We ran DD-RSH-CAM on C4H12Ag2N4O8Pt (P21/c) (at 1.5 GPa) and found that its calculated band-gap energy is 4.80 eV.
We ran PBEsol+DMFT on Na2NbVS4 (P-6m2) and found that its calculated band-gap energy is 0.25 eV.